First-principles data

1. tetragonal Sc₈Si₅ in I4/mcm, #140: r2SCAN mass density 3.27 g/cc, formation energy with respect to competing phases 61 meV per atom, cohesive energy per atom 5.02 eV atom⁻¹, Fermi-level density of states 0.91 per eV per atom
2. orthorhombic lanthanum metaphosphate in C222₁, #20: r2SCAN ε∞ (r2SCAN) 2.65
3. trigonal Ti₂Al₂S₇ in P3̄m1, #164: vdW-DF3-opt2 mean atomic volume 19.2 Å³/atom
4. wolframite indium niobate: r²SCAN+rVV10 net magnetic moment μ 0.00 Bohr magnetons per atom